DFT results

Calculations on Sr<sub>2</sub>CrZrO<sub>6</sub> (I4/m) with r²SCAN+U yield a bulk modulus of 173 GPa.

Calculations on Rb<sub>3</sub>Na<sub>2</sub>HgF<sub>9</sub> (P-3m1) with r2SCAN yield an electronic density of states at the Fermi level N(E<sub>F</sub>) of 0.57 per eV per atom.

With r²SCAN+rVV10, we obtain for Y<sub>6</sub>Sb<sub>2</sub>PTe<sub>3</sub> (C2/m) a formation enthalpy of -1.6 eV atom⁻¹.

Calculations on MgHf<sub>2</sub>P<sub>3</sub> (P-3m1) with r2SCAN yield a formation enthalpy of -1.2 eV atom⁻¹.

Calculations on Li3Tl2I5 (C2/m) with r²SCAN+rVV10 yield a formation energy relative to the convex hull of 9 meV atom⁻¹, an atomisation energy per atom of 2.78 eV atom⁻¹, a theoretical density of 5.31 g/cm³ and a heat of formation with spin-orbit effects included of -1.055 eV atom⁻¹.

With r²SCAN+U, we obtain for CuP<sub>4</sub>O<sub>11</sub> (P-1) a saturation magnetization of 0.059 T.

Calculations on Au(AsF6)F (Imma) with r2SCAN yield a first-order pressure coefficient of the electronic gap of -29.8 meV/GPa, a calculated bandgap volume deformation potential α<sub>V</sub> of 0.15 eV, a calculated rate of change of the minimum vertical gap with the natural logarithm of volume of -0.06 eV, a log-log slope of magnetic moment versus volume of -0.16 and a bulk modulus (K) of 5.0 GPa.

With r2SCAN, we obtain for Sr<sub>3</sub>Ag<sub>2</sub>Si<sub>4</sub> (C2/m) a second-order elastic constant C<sub>11</sub> of 89.5 GPa, a second-order elastic constant C<sub>12</sub> of 41.8 GPa, a second-order elastic constant C<sub>13</sub> of 38.0 GPa, a second-order elastic constant C<sub>22</sub> of 112 GPa, a second-order elastic constant C<sub>23</sub> of 43.4 GPa and a second-order elastic constant C<sub>33</sub> of 103 GPa.